formula; symmetry; functional; formation energy per atom [eV/atom]; expt.
SrPbCu₁₆Be₇Si₇Te₃₂; P4̄2m, #111; HSEsol; -0.27; -
K₂MgSi; P6₃/mmc, #194; r²SCAN; 0.03; -
VO(PO₄); P4/n, #85; r2SCAN+rVV10; -2.48; VO(PO4) (phase not stated): formation enthalpy -1658.5 kJ/mol (298 K)
Ni4Zn3Ge; Im-3m; r²SCAN; -0.23; -
Tl₃InO₆; Ia3̄, #206; HSE06; -0.85; -
LaRuSi; P4/nmm, #129; r²SCAN; -0.84; -
Zr12TlInC6Te4; P-6; r²SCAN; -0.94; -
CsReSiN₄; P3̄m1, #164; r2SCAN+rVV10; -0.65; -